Computed values

When phi-AgIn₂(1 0 0) surface (13.6-Å-thick slab) is calculated with BEEF-vdW, the E_vac − E_F is 4.19 eV.
When Cu₄Zn₂SnGeSe₈ (Amm2) is calculated with DFT (PBEsol), the enthalpy of formation is -0.35 eV per atom.
We ran DFT (r2SCAN) on P at the C position (site 4 of 4) in Ta₅V₂C₇ (R3̄m) (P doping level: 14.3%) and found that its DOS near E_F (about ±0.4 eV) is 0.422 states/eV per atom.
We ran hybrid DFT (HSE06) on CdHg₄Se₃Te₂(1 0 0) surface (Imm2) (4.5-Å-thick slab) and found that its ionization energy is 5.69 eV.
We ran DFT (r2SCAN) on Ta at the Y position in AlB2-type yttrium diboride (substituted fraction x = 1/8) and found that its energy of substitution is -0.49 eV.
We ran DFT (r2SCAN) on NaBi3O4Br2 (Amm2) and found that its calculated largest spacing between adjacent energy levels near the Fermi level is 2.705 eV and its calculated ε(lowest unoccupied) − ε(highest occupied) is 2.705 eV.
When half-Heusler TiPdGe is calculated with DFT (r2SCAN), the length of lattice vector a is 5.917 Å.
When Nb₂RhAl₃ (P6₃/mmc) is calculated with DFT (PBEsol), the DOS near E_F (about ±0.4 eV) is 0.571 states/eV per atom.
We ran hybrid DFT (HSE06) on Sn3SiSeO7 (C2) (remark: doubtful: it includes the strain energy of another functional's geometry) and found that its excess enthalpy over a mechanical mixture of C222 Sn₃SiO₈ and C222 Sn₃SiSe₈ is 181.9 meV per atom.
When a neutral O vacancy (3-fold site) in NiBi2PtO6 (R3) (30-atom cell) is calculated with r2SCAN+rVV10, the calculated largest spacing between adjacent energy levels near the Fermi level is 1.054 eV and the calculated ε(lowest unoccupied) − ε(highest occupied) is 1.054 eV.
We ran DFT (PBEsol) on Mn substituting for Rh (12-fold site) in Rh3CuGa4 (C2/m) (1 in 12) and found that its DOS near E_F (about ±0.4 eV) is 0.370 states/eV per atom, its spin polarization P close to the Fermi level is -11.45 %, its total spin magnetic moment of the cell is 1.542 μ_B and its maximum local spin moment is 2.051 μ_B.
When Ir₂ZnAl(1 1 0) surface (Fm3̄m) (12.7-Å-thick slab) is calculated with optB88-vdW (remark: doubtful: it includes the strain energy of another functional's geometry), the E_surf is 2.32 J/m².
We ran OFR2 on Sn substituting for In in La2Pd4InAl (P-3m1) (1 in 4) and found that its DOS near E_F (about ±0.4 eV) is 0.564 states/eV per atom.
We ran BEEF-vdW on a neutral Te antisite on the Cd site in CdIn₂SeTe₃ (P1) (relative to the pure elements, supercell of 35 atoms) (remark: doubtful: it includes the strain energy of another functional's geometry) and found that its formation energy E_f is 2.16 eV.
We ran DFT (PBEsol) on a slab model of the (101̄0) surface of RuCoCu (thickness t ≈ 9 Å) and found that its calculated bandgap is 0.00 eV.
When As at the Se position in Pb₄S₃Se (P1̄) (substituted fraction x = 1/4) is calculated with DFT (LDA) (remark: doubtful), the total spin magnetic moment of the cell is 0.000 μ_B and the maximum local spin moment is 0.000 μ_B.
We ran DFT (r2SCAN) on BaScSn (P4/nmm) and found that its average volume per atom is 34.2 Å³/atom.
We ran HISS on a neutral vacant Ge site (site 3 of 15) in Ge₁₅C (P1) (32 atoms/cell) and found that its DOS near E_F (about ±0.4 eV) is 0.124 states/eV per atom.
We ran DFT (r2SCAN) on RuPt3 (P4/mmm) (remark: doubtful) and found that its DOS near E_F (about ±0.2 eV) is 1.084 states/eV per atom.
When N substituting for O in CaBiO2I (Cmcm) (1 in 12) is calculated with DFT (r2SCAN), the total spin magnetic moment of the cell is 1 μ_B and the maximum local spin moment is 0.684 μ_B.
When the (101) surface of Y3ScAg2 (P4/mmm) (10.2 Å film) is calculated with DFT (r2SCAN), the E_vac − E_F is 3.43 eV.
When a neutral vacant In site (site 5 of 7) in In₇P₅As₂ (P1) (28 atoms/cell) is calculated with DFT (LDA), the calculated ε(lowest unoccupied) − ε(highest occupied) is 0.000 eV.
We ran hybrid DFT (HSE06) on a neutral vacant C site (site 1 of 9) in Ge₅Si₂C₉ (Pm) (32 atoms/cell) and found that its DOS near E_F (about ±0.4 eV) is 0.117 states/eV per atom.
When V₃Mo₈ (C2/m) is calculated with SevenNet-l3i5 (machine-learned potential), the enthalpy of formation is -0.05 eV per atom.
When VMo₄Ge₃(1 0 1) surface (I4/mcm) (6.5-Å-thick slab) is calculated with DFT (r2SCAN), the DOS near E_F (about ±0.2 eV) is 0.642 states/eV per atom.
We ran r2SCAN+SOC on a neutral Sc-on-Ag antisite (next to 11 Ag and 1 Sc) in ScAg8 (I4/mmm) (27-atom cell, Ag-rich) (remark: doubtful: it includes the strain energy of another functional's geometry) and found that its formation energy E_f is 0.04 eV.
We ran DFT (r2SCAN) on Cd substituting for Al (site 1 of 2) in ScInAl2N4 (Pmm2) (1 in 8) and found that its calculated largest spacing between adjacent energy levels near the Fermi level is 1.234 eV and its calculated ε(lowest unoccupied) − ε(highest occupied) is 0.000 eV.
When Se substituting for Te (next to 1 Ba, 2 Ca and 3 Sr) in BaSr2CaTe4 (P2/m) (1 in 16) is calculated with DFT (r2SCAN), the calculated largest spacing between adjacent energy levels near the Fermi level is 2.046 eV and the calculated ε(lowest unoccupied) − ε(highest occupied) is 2.046 eV.
We ran MACE-MPA-0 (machine-learned potential) on ScTi₄In₅ (P4/mmm) and found that its enthalpy of formation is -0.20 eV per atom.
When a neutral vacant In site (site 2 of 2) in Au₁₅AgIn₄ (P4/mmm) (relative to the pure elements, supercell of 40 atoms) is calculated with DFT (PBEsol), the formation energy E_f is 0.91 eV.
We ran hybrid DFT (HSE06) on a neutral vacant O site in TlCoB₂O₆ (R3̄) (relative to the pure elements, supercell of 30 atoms) (remark: doubtful: it includes the strain energy of another functional's geometry) and found that its formation energy E_f is 2.47 eV.
We ran DFT (PBEsol) on RbCdBiBr6 (P312) and found that its calculated bandgap is 3.44 eV.